Simulation summary

Crystal & Case & Theory & Remark & Energy cost of releasing the etch product from the surface into the gas phase [eV] \\
\hline
fluorinated α-Al$_2$O$_3$(0001) with 10.2 F/nm² & reaction Al(hfac)* + 2 F* → Al vacancy + AlF2(hfac)(g) at a top Al atom (originally bonded to 3 F and 3 O), 1.37 nm² cell of a rebuilt version of the surface & HSE06-D3(BJ)//r2SCAN+rVV10 & not checked against measurements; the starting site has a lower form; the surface has many rebuilt forms, and lower ones may exist & 4.68 \\
bare bixbyite In2O3(111) & reaction InCl3(NMe3)2* + 3 H* (on O) → In vacancy holding 3 H + InCl3(NMe3)2(g) at a top In atom (originally bonded to 5 O), 1.78 nm² cell & RPBE//r2SCAN+rVV10 & not checked against measurements; a state may be metastable & -0.88 \\
MgCl2(10-14) & reaction Mg(PMe3)2* + 2 Cl* → Mg vacancy + MgCl2(PMe3)2(g) at a top Mg atom (originally bonded to 5 Cl), 1.56 nm² cell & r2SCAN+rVV10 & not checked against measurements; a state may be metastable & 2.55 \\
chlorinated monoclinic HfO$_2$($\bar{1}$11) surface at a Cl coverage of 9.2 nm⁻² & reaction HfH2* + 2 Cl* → Hf vacancy + HfH2Cl2(g) at a top Hf atom (originally bonded to 4 O and 3 Cl), A = 1.31 nm² per surface cell & r2SCAN+rVV10 & not checked against measurements; includes the strain of a crowded layer; may include a rearrangement of the surface & 3.66 \\
bare wurtzite ZnO(10-10) & reaction ZnCl2(CO)* + 2 H* (on O) → Zn vacancy holding 2 H + ZnCl2(CO)(g) at a top Zn atom (originally bonded to 3 O), 1.34 nm² cell & HSE06-D3(BJ)//r2SCAN+rVV10 & not checked against measurements; a state may be metastable & 3.16 \\
β-ZrF$_4$ (100) surface & reaction ZrCl4* → Zr vacancy + ZrCl4(g) at a top Zr atom (originally bonded to 6 F), A = 1.54 nm² per surface cell & ωB97M-V//r2SCAN+rVV10 & not checked against measurements; a state may be metastable & 2.36 \\
GaF$_3$ (amorphous) & reaction Ga(hfac)2* + F* → Ga vacancy + GaF(hfac)2(g) at a top Ga atom (originally bonded to 5 F), A = 1.39 nm² per surface cell & HSE06-D3(BJ)//r2SCAN+rVV10 & not checked against measurements; crowded by its periodic images; one site of one small amorphous model & 2.24 \\
CoCl2(10-14) with one added CoCl2 unit & reaction Co(py)2* + 2 Cl* → CoCl2(py)2(g) (py = pyridine) at the added Co atom (originally bonded to 4 Cl), 1.49 nm² cell & r2SCAN+rVV10 & not checked against measurements & 1.68 \\
ZnF2(110) & reaction ZnI2* → Zn vacancy + ZnI2(g) at a top Zn atom (originally bonded to 5 F), 1.65 nm² cell & ωB97M-V//r2SCAN+rVV10 & not checked against measurements; a state may be metastable & 2.66 \\
five-coordinate site of α-AlF$_3$(01$\bar{1}$2) & reaction Al(HCOO)3* → Al vacancy + Al(HCOO)3(g) at a top Al atom (originally bonded to 5 F), A = 1.92 nm² per surface cell & RPBE//r2SCAN+rVV10 & not checked against measurements; a state may be metastable & 2.27 \\
HfOF$_2$ (amorphous) & reaction Hf* + 4 F* → Hf vacancy + HfF4(g) at a top Hf atom (originally bonded to 6 F), A = 1.39 nm² per surface cell & ωB97M-V//r2SCAN+rVV10 & not checked against measurements; one site of one small amorphous model & 3.06 \\
(10$\bar{1}$4) surface of NiCl$_2$ & reaction Ni(CH3CN)* + 2 Cl* → Ni vacancy + NiCl2(CH3CN)(g) at a top Ni atom (originally bonded to 5 Cl), A = 1.44 nm² per surface cell & HSE06-D3(BJ)//r2SCAN+rVV10 & not checked against measurements & 3.15 \\
fluorinated beta-Ga$_2$O$_3$(010), 11.6 F/nm² & reaction Ga(PMe3)* + 3 F* → Ga vacancy + GaF3(PMe3)(g) at a top Ga atom (originally bonded to 3 F and 2 O), A = 1.37 nm² per surface cell & rev-vdW-DF2//r2SCAN+rVV10 & not checked against measurements; the surface is metastable, as it has a lower form & 4.60 \\
fluorinated (111) surface of cubic bixbyite Y$_2$O$_3$, 3.1 F atoms/nm² & reaction Y(CH3)3* → Y vacancy + Y(CH3)3(g) at a top Y atom (originally bonded to 3 O and 3 F), A = 1.94 nm² per surface cell & r2SCAN+rVV10 & not checked against measurements; a state may be metastable & 7.76 \\
fluorinated anatase TiO$_2$(101) surface bearing 10.3 F per nm² & reaction Ti(hfac)2* + 2 F* → Ti vacancy + TiF2(hfac)2(g) at a top Ti atom (originally bonded to 4 O and 2 F), A = 1.16 nm² per surface cell & rev-vdW-DF2//r2SCAN+rVV10 & not checked against measurements; a state may be metastable; crowded by its periodic images & 1.76 \\
(01$\bar{1}$2) surface of InF$_3$ & reaction In(C2H5)3* → In vacancy + In(C2H5)3(g) at a top In atom (originally bonded to 6 F), A = 1.17 nm² per surface cell & HSE06-D3(BJ)//r2SCAN+rVV10 & not checked against measurements; a ligand is more a radical than an anion; a state may be metastable; electrons also move or pair; its electronic state is in doubt & 0.49 \\
(010) surface of YF$_3$ & reaction Y(OCH3)3* → Y vacancy + Y(OCH3)3(g) at a top Y atom (originally bonded to 8 F), A = 1.66 nm² per surface cell & RPBE//r2SCAN+rVV10 & not checked against measurements; a state may be metastable & 2.34 \\
(10$\bar{1}$0) surface of LaCl$_3$ & reaction La(PMe3)* + 3 Cl* → La vacancy + LaCl3(PMe3)(g) at a top La atom (originally bonded to 8 Cl), A = 1.96 nm² per surface cell & RPBE//r2SCAN+rVV10 & not checked against measurements & 1.78 \\
HfF4(100) & reaction Hf(OiPr)* + 3 F* → Hf vacancy + HfF3(OiPr)(g) at a top Hf atom (originally bonded to 6 F), 1.52 nm² cell & ωB97M-V//r2SCAN+rVV10 & not checked against measurements & 4.19 \\
clean m-HfO$_2$($\bar{1}$11) & reaction Hf(hfac)4* + 4 H* (on O) → Hf vacancy holding 4 H + Hf(hfac)4(g) at a top Hf atom (originally bonded to 6 O), A = 1.31 nm² per surface cell & RPBE//r2SCAN+rVV10 & not checked against measurements; a state may be metastable; crowded by its periodic images & -3.12 \\
β-ZrF$_4$ ($\bar{1}$11) surface & reaction Zr(acac)* + 3 F* → Zr vacancy + ZrF3(acac)(g) at a top Zr atom (originally bonded to 6 F), A = 1.80 nm² per surface cell & r2SCAN+rVV10 & not checked against measurements & 2.92 \\
adatom on Co(0001) & reaction Co(CO)2* → Co(CO)2(g) at the added Co atom (originally bonded to 3 Co), A = 1.31 nm² per surface cell & RPBE//r2SCAN+rVV10 & not checked against measurements & 2.24 \\
(110) surface of MgF$_2$ & reaction MgI* + F* → Mg vacancy + MgFI(g) at a top Mg atom (originally bonded to 5 F), A = 1.58 nm² per surface cell & HSE06-D3(BJ)//r2SCAN+rVV10 & not checked against measurements & 5.26 \\
adatom on Cu(111) & reaction Cu(CH3COO)* → Cu(CH3COO)(g) at the added Cu atom (originally bonded to 3 Cu), A = 1.37 nm² per surface cell & rev-vdW-DF2//r2SCAN+rVV10 & not checked against measurements & 2.87 \\
AlOF (amorphous) & reaction Al(OCH3)3* → Al vacancy + Al(OCH3)3(g) at a top Al atom (originally bonded to 4 F and 2 O), 1.39 nm² cell of a rebuilt version of the surface & rev-vdW-DF2//r2SCAN+rVV10 & not checked against measurements; one site of one small amorphous model & 5.81 \\
(001) surface of SnF$_4$ & reaction SnCl2* + 2 F* → Sn vacancy + SnF2Cl2(g) at a top Sn atom (originally bonded to 6 F), A = 1.65 nm² per surface cell & RPBE//r2SCAN+rVV10 & not checked against measurements; a state may be metastable & 0.52 \\
fluorinated monoclinic ZrO2(-111), with 18.0 F per nm² & reaction Zr(hfac)* + 3 F* → Zr vacancy + ZrF3(hfac)(g) at a top Zr atom (originally bonded to already come out onto the surface, 6.4 Å from its site, and has 6 F), in a rebuilt form of the surface, 1.33 nm² cell & rev-vdW-DF2//r2SCAN+rVV10 & not checked against measurements; the surface has many rebuilt forms, and lower ones may exist; the surface is metastable, as it has a lower form & 2.25 \\